Computed values

With WC, we obtain for Zr3HfO8 (space group P-43m) a calculated minimum direct energy gap of 4.161 eV. Calculations on half-Heusler CoTiSb (space group F$\bar{4}$3m) (external pressure of 6 GPa) with GGA-PBEsol yield a lowest zone-centre optic mode frequency (negative when imaginary) of 253.2 1/cm. With PET-OMat-S (machine-learned potential), we obtain for Ni$_{3}$Sn$_{3}$Sb (nickel tin antimonide) (space group Cm) a lowest zone-centre optic mode frequency (negative when imaginary) of 91.37 1/cm. Calculations on tetragonal FeSe with LDA (remark: not the ground state; doubtful) yield a lowest zone-centre optic mode frequency (negative when imaginary) of 147.9 1/cm. Calculations on Sc$_{2}$AlGa$_{2}$N$_{5}$ (scandium aluminum gallium nitride) (space group R3m) with LDA yield a calculated energy band gap of 1.27 eV. With TPSS, we obtain for the Co-Ni-Sn compound Co$_{3}$NiSn$_{2}$ (space group Amm2) (remark: doubtful: it includes the strain energy of another functional's geometry) an E$_{f}$ of 0.06 eV/atom. With HSE06@PBE, we obtain for Mg$_{2}$ZnO$_{3}$ (magnesium zinc oxide) (space group C2/m) a calculated energy band gap of 4.65 eV. Calculations on a sheet of ZrHfS$_{2}$Se$_{2}$ (in-plane ε$_{xx}$ = ε$_{yy}$ = +1%) with PET-OMat-S+D3(BJ) (machine-learned potential) yield an energy difference ΔE with respect to the unstrained lattice of 2.107 meV/atom and an average in-plane stress (tensile positive) of 0.845 N/m. Calculations on GeSnO$_{2}$ (space group P4mm) with HSE yield a calculated energy band gap of 1.35 eV. With EAM (force field), we obtain for the Fe-Pt-Ni compound FePtNi$_{2}$ (space group Pmm2) a G$_{H}$ of 51.18 GPa, a modulus of elasticity (Hill average) of 141.3 GPa, a ν$_{H}$ of 0.381, a v$_{L}$ (polycrystal) of 4.448 km s⁻¹, an aggregate shear-wave velocity V$_{S}$ of 1.953 km s⁻¹ and a Debye temperature Θ$_{D}$ from the average sound velocity of 291.7 K. With GGA-PBEsol, we obtain for HfSnO$_{4}$ (hafnium tin oxide) (space group Cmmm) (remark: without LO-TO splitting) a top zone-centre optical mode of 762 1/cm. Calculations on Li4NbO4 (space group I4/m) (+3% uniaxial strain along [100], other dimensions held) with GGA-PBEsol yield an energy difference ΔE with respect to the unstrained lattice of 2.931 meV/atom and a tension-positive uniaxial stress of 3.502 GPa. Calculations on Sb$_{2}$Te$_{3}$ (space group C2/m) with r²SCAN+D3(BJ) yield a unit cell dimension a of 15.41 Å, a b-axis lattice constant of 4.243 Å, a unit cell dimension c of 10.17 Å, a density of 6.281 g cm⁻³, a mean nearest-neighbour (NN) spacing of 2.852 Å and an angle between the a and c axes of the conventional cell of 95.50 degrees. Measurements on Sb2Te3 (rhombohedral, R-3m) find a density of 6.5 g/cm³. With r²SCAN, we obtain for SiGe (space group P$\bar{6}$m2) a G$_{H}$ of 63.04 GPa, a modulus of elasticity (Hill average) of 151.3 GPa, a second-order elastic constant C$_{11}$ of 179.2 GPa, a second-order elastic constant C$_{12}$ of 43.53 GPa and a second-order elastic constant C$_{13}$ of 26.77 GPa. Calculations on a sheet of BiSbTe$_{3}$ with GGA-PBE yield a VBM depth below vacuum of 5.23 eV. Calculations on phenacite-type Ge$_{3}$N$_{4}$ with PET-OMAD-S (machine-learned potential) yield an atomic volume of 12.4 Å3/atom.